First-principles data

| crystal | symmetry | system | theory | remark | overall reaction energy per atom removed [eV] |
|---|---|---|---|---|---|
| fluorinated (-111)-oriented slab of monoclinic HfO2 with 18.3 × 10¹⁴ fluorine atoms per cm² | - | reaction Hf* + 4 F* + 2 PMe3(g) → Hf vacancy + HfF4(PMe3)2(g) at a top Hf atom (originally bonded to 6 F; already out on the surface, 6.3 Å from its lattice site), rebuilt surface structure, A_cell = 1.31 nm² | HSE06-D3(BJ)//r2SCAN+rVV10 | not checked against measurements; the surface has many rebuilt forms, and lower ones may exist; the surface is metastable, as it has a lower form | 0.73 |
| HfF4(-111) facet | - | reaction Hf* + 4 F* + 3 HNMe2(g) → Hf vacancy + HfF(NMe2)3(g) + 3 HF(g) at a top Hf atom (originally bonded to 6 F), cell area 1.78 nm² | HSE06-D3(BJ)//r2SCAN+rVV10 | r2SCAN+rVV10 missed its lab check on which materials etch | 6.06 |
| SrF2(111) facet | - | reaction Sr* + 2 F* + SiBr4(g) → Sr vacancy + SrFBr(g) + SiFBr3(g) at a top Sr atom (originally bonded to 7 F), cell area 1.29 nm² | RPBE//r2SCAN+rVV10 | r2SCAN+rVV10 missed its lab check on which materials etch | 4.22 |
| 6-fold site of α-AlF3(01-12) | - | reaction Al* + 3 F* + N2H4(g) → Al vacancy + AlF3(N2H4)(g) at a top Al atom (originally bonded to 6 F), cell area 1.92 nm² | ωB97M-V//r2SCAN+rVV10 | not checked against measurements | 3.71 |
| ScF3 bulk | Pm-3m | etch reaction ScF3(s) + 2 C2H6(g) → ScF(C2H5)2(g) + 2 HF(g) | RPBE//r2SCAN+rVV10 | only r2SCAN+rVV10 has a lab check's verdict | 7.78 |
| bulk LaCl3 | P63/m | etch reaction LaCl3(s) + 2 C2H6(g) → LaCl(C2H5)2(g) + 2 HCl(g) | RPBE//r2SCAN+rVV10 | only r2SCAN+rVV10 has a lab check's verdict | 6.80 |
| bulk SnF4 | I4/mmm | etch reaction SnF4(s) + 2 CH3COOH(g) → SnF2(CH3COO)2(g) + 2 HF(g) | rev-vdW-DF2//r2SCAN+rVV10 | only r2SCAN+rVV10 has a lab check's verdict | 0.84 |
| GaF3(01-12) at its sixfold site | - | reaction Ga* + 3 F* + 3 HNMe2(g) → Ga vacancy + Ga(NMe2)3(g) + 3 HF(g) at a top Ga atom (originally bonded to 6 F), 2.01 nm² cell | HSE06-D3(BJ)//r2SCAN+rVV10 | r2SCAN+rVV10 missed its lab check on which materials etch | 5.46 |
| ZrF4 bulk | C2/c | etch reaction ZrF4(s) + 2 H2O(g) → ZrF2(OH)2(g) + 2 HF(g) | RPBE//r2SCAN+rVV10 | only r2SCAN+rVV10 has a lab check's verdict | 1.54 |